Computed values

We ran DFT-r2SCAN on monoclinic La$_{3}$Au$_{3}$Al in C2/m and found that its ρλ figure of merit along the worst transport axis is 35.1 ×10⁻¹⁶ Ω m². We ran r2SCAN+U on SrMgNiF6 in P-31c and found that its energy offset ΔE to the next same-spin valence band is 0.00 eV and its energy separation between the spin-up and spin-down valence-band maxima is 0.12 eV. When monoclinic Sr$_{4}$NpN$_{4}$ in C2/m is calculated with r2SCAN+rVV10, the magnetic moment per atom is 0.0 Bohr magnetons per atom. When triclinic C$_{12}$H$_{11}$N$_{3}$O$_{3}$ in P$\bar{1}$ is calculated with DFT-HSE06, the calculated E$_{g}$ (direct) is 3.59 eV and the calculated fundamental gap including spin–orbit effects is 3.50 eV. When orthorhombic stannous oxide in Pbcm is calculated with r2SCAN+rVV10, the pressure derivative of the band gap is -133 meV/GPa, the calculated bandgap volume deformation potential α$_{V}$ is 3.36 eV, the calculated direct band gap deformation potential ∂E$_{g}$,dir/∂ln V is 1.72 eV and the bulk modulus under hydrostatic loading is 25.3 GPa. As measured, SnO (P4/nmm) has a bulk modulus of 35 GPa. When orthorhombic La$_{6}$GaGe$_{2}$ in Immm is calculated with DFT-r2SCAN, the magnetic moment per atom is 0.1 Bohr magnetons per atom. When LaCuAuGa2 in Imm2 is calculated with DFT-r2SCAN, the ω$_{p}$ is 4.93 eV, the v$_{F}$,rms is 5.66 ×10⁵ m/s, the product of resistivity and mean free path is 12.7 ×10⁻¹⁶ Ω m², the lowest Drude plasma frequency is 4.47 eV, the largest principal plasma frequency is 5.30 eV and the resistivity scaling figure of merit ρλ for the best axis is 11.2 ×10⁻¹⁶ Ω m². When tetragonal Ca$_{2}$ZnBiN in P4/mmm is calculated with DFT-HSE06, the calculated electronic band gap is 0.0 eV. We ran DFT-r2SCAN on CeEuAl2O6 in Imm2 and found that its ω$_{p}$ is 0.52 eV, its v$_{F}$,rms is 0.27 ×10⁵ m/s, its product of resistivity and mean free path is 70.8 ×10⁻¹⁶ Ω m², its lowest Drude plasma frequency is 0.44 eV, its largest principal plasma frequency is 0.63 eV and its resistivity scaling figure of merit ρλ for the best axis is 56.7 ×10⁻¹⁶ Ω m². We ran DFT-r2SCAN on orthorhombic La$_{2}$Au$_{3}$Ga$_{5}$ in Ibam and found that its mean atoms-in-molecules (AIM) charge on La is 1.59 e, its mean atoms-in-molecules (AIM) charge on Au is -1.20 e and its mean atoms-in-molecules (AIM) charge on Ga is 0.08 e. We ran DFT-HSE06 on CoSbS in Pbca and found that its calculated E$_{g}$ (direct) is 1.34 eV, its calculated fundamental gap including spin–orbit effects is 1.32 eV and its calculated lowest direct bandgap including spin-orbit interaction is 1.34 eV. In the lab, it shows a band gap of 0.69 eV (undoped, from high-temperature resistivity, Arrhenius fit of resistivity) and a band gap of 0.5 eV (pararammelsbergite type, thermal gap, from data above 600 K, resistivity vs temperature). When La10Si8O3 in P6/mmm is calculated with DFT-r2SCAN, the Re ε$_{r}$ at 633 nm wavelength is 4.5 and the imaginary part of the dielectric function at 633 nm is 17. When orthorhombic NH$_{4}$PH$_{2}$Se$_{2}$ in Cmme is calculated with r2SCAN+rVV10 shifted to the HSE06 gap, the refractive index along the a axis at 589 nm is 1.85, the refractive index n$_{b}$ at 589 nm is 2.69 and the refractive index n$_{c}$ at 589 nm is 2.05. When triclinic C$_{18}$H$_{8}$Cl$_{2}$F$_{3}$N$_{5}$O$_{2}$ in P$\bar{1}$ is calculated with r2SCAN+rVV10, the volume per atom is 12 Å3/atom. When orthorhombic ScTa$_{2}$C$_{3}$ in Immm is calculated with DFT-r2SCAN, the reflectance at a wavelength of 450 nm is 38 %, the reflectance at a wavelength of 550 nm is 35 %, the reflectance at a wavelength of 633 nm is 30 % and the reflectance at a wavelength of 650 nm is 30 %. We ran DFT-r2SCAN on tetragonal ScCoSn in P4/nmm and found that its Sc 3d PDOS at E$_{F}$ (states/eV/Sc atom) is 0.54, its Co 3d PDOS at E$_{F}$ (states/eV/Co atom) is 0.57, its Sn 5s PDOS at E$_{F}$ (states/eV/Sn atom) is 0.009 and its Sn 5p PDOS at E$_{F}$ (states/eV/Sn atom) is 0.32.